With r²SCAN+rVV10, for the best-conducting or the mean polarisation, we obtain for TaV4H4 in #87 (remark: above a zero of ε1 at 0.82 eV that is too damped to count) a lowest plasmon excitation energy (polarization-averaged or polarized along the best-conducting direction) of 22.66 eV. Calculations on B2 CoAl with r²SCAN, for the best-conducting or the mean polarisation (remark: above a zero of ε1 at 1.47 eV that is too damped to count) yield a lowest plasmon excitation energy (polarization-averaged or polarized along the best-conducting direction) of 20.58 eV. Calculations on Zr2CN in #166 with r²SCAN, for the best-conducting or the mean polarisation (remark: above a zero of ε1 at 2.10 eV that is too damped to count) yield a lowest plasmon excitation energy (polarization-averaged or polarized along the best-conducting direction) of 15.39 eV. With r²SCAN, for the best-conducting or the mean polarisation, we obtain for AlTi4N3 in #194 (wavelength: 633, thickness: 10) (remark: above a zero of ε1 at 1.24 eV that is too damped to count) a lowest plasmon excitation energy (polarization-averaged or polarized along the best-conducting direction) of 13.58 eV. Calculations on D023-ZrGa3 with r²SCAN, for the best-conducting or the mean polarisation (remark: above a zero of ε1 at 0.96 eV that is too damped to count) yield a lowest plasmon excitation energy (polarization-averaged or polarized along the best-conducting direction) of 15.24 eV. Calculations on Lu11Sn10 in #139 with r²SCAN, for the best-conducting or the mean polarisation (remark: above a zero of ε1 at 0.41 eV that is too damped to count) yield a lowest plasmon excitation energy (polarization-averaged or polarized along the best-conducting direction) of 14.46 eV. With r²SCAN+rVV10, for the best-conducting or the mean polarisation, we obtain for Sr2SnBi2 in #71 (remark: above a zero of ε1 at 0.76 eV that is too damped to count) a lowest plasmon excitation energy (polarization-averaged or polarized along the best-conducting direction) of 10.97 eV. With r²SCAN, for the best-conducting or the mean polarisation, we obtain for Ta5Mo4Fe in #123 (remark: above a zero of ε1 at 2.19 eV that is too damped to count) a lowest plasmon excitation energy (polarization-averaged or polarized along the best-conducting direction) of 23.36 eV. Calculations on LaNi2Si in #63 with r²SCAN, for the best-conducting or the mean polarisation (remark: above a zero of ε1 at 5.84 eV that is too damped to count) yield a lowest plasmon excitation energy (polarization-averaged or polarized along the best-conducting direction) of 13.61 eV. Calculations on NiGaSn in #216 (wavelength: 555, thickness: 200) with PBEsol, for the best-conducting or the mean polarisation (remark: above a zero of ε1 at 1.61 eV that is too damped to count) yield a lowest plasmon excitation energy (polarization-averaged or polarized along the best-conducting direction) of 14.33 eV. Calculations on Hf4CoN2 in #63 with r²SCAN, for the best-conducting or the mean polarisation (remark: above a zero of ε1 at 1.66 eV that is too damped to count) yield a lowest plasmon excitation energy (polarization-averaged or polarized along the best-conducting direction) of 18.80 eV. With r²SCAN+rVV10, for the best-conducting or the mean polarisation, we obtain for Sc3Mg8 in #166 a lowest plasmon excitation energy (polarization-averaged or polarized along the best-conducting direction) of 11.44 eV. With PBEsol, for the best-conducting or the mean polarisation, we obtain for rhombohedral Ni3C (wavelength: 633, thickness: 10) (remark: above a zero of ε1 at 1.90 eV that is too damped to count) a lowest plasmon excitation energy (polarization-averaged or polarized along the best-conducting direction) of 10.31 eV. With r²SCAN, for the best-conducting or the mean polarisation, we obtain for SnNbSe2 in #187 (remark: above a zero of ε1 at 1.41 eV that is too damped to count) a lowest plasmon excitation energy (polarization-averaged or polarized along the best-conducting direction) of 19.90 eV. With r²SCAN, for the best-conducting or the mean polarisation, we obtain for Sr3YIr8 in #160 (remark: above a zero of ε1 at 0.53 eV that is too damped to count) a lowest plasmon excitation energy (polarization-averaged or polarized along the best-conducting direction) of 22.32 eV. Calculations on ErCu2Ga2 in #139 with r²SCAN, for the best-conducting or the mean polarisation (remark: above a zero of ε1 at 2.66 eV that is too damped to count) yield a lowest plasmon excitation energy (polarization-averaged or polarized along the best-conducting direction) of 14.50 eV. With r²SCAN, for the best-conducting or the mean polarisation, we obtain for Sc3Se4 in #160 (remark: above a zero of ε1 at 0.92 eV that is too damped to count) a lowest plasmon excitation energy (polarization-averaged or polarized along the best-conducting direction) of 18.42 eV. Calculations on Sc7Al3 in #71 with r²SCAN, for the best-conducting or the mean polarisation (remark: above a zero of ε1 at 0.67 eV that is too damped to count) yield a lowest plasmon excitation energy (polarization-averaged or polarized along the best-conducting direction) of 13.69 eV. With r²SCAN, for the best-conducting or the mean polarisation, we obtain for RhSi in Pnma (remark: above a zero of ε1 at 1.20 eV that is too damped to count) a lowest plasmon excitation energy (polarization-averaged or polarized along the best-conducting direction) of 21.43 eV. With r²SCAN+rVV10, for the best-conducting or the mean polarisation, we obtain for MgNiIn4 in #140 a lowest plasmon excitation energy (polarization-averaged or polarized along the best-conducting direction) of 12.11 eV. With r²SCAN, for the best-conducting or the mean polarisation, we obtain for Nb2Te in C2/m (remark: above a zero of ε1 at 0.37 eV that is too damped to count) a lowest plasmon excitation energy (polarization-averaged or polarized along the best-conducting direction) of 20.08 eV. Calculations on Li2CuSn in F-43m with r²SCAN, for the best-conducting or the mean polarisation yield a lowest plasmon excitation energy (polarization-averaged or polarized along the best-conducting direction) of 2.26 eV. Calculations on Hf9W4Se in #194 with r²SCAN, for the best-conducting or the mean polarisation (remark: above a zero of ε1 at 0.47 eV that is too damped to count) yield a lowest plasmon excitation energy (polarization-averaged or polarized along the best-conducting direction) of 20.23 eV. With r²SCAN, for the best-conducting or the mean polarisation, we obtain for KSbO3-type La3Ir3O11 (remark: above a zero of ε1 at 0.62 eV that is too damped to count) a lowest plasmon excitation energy (polarization-averaged or polarized along the best-conducting direction) of 12.06 eV.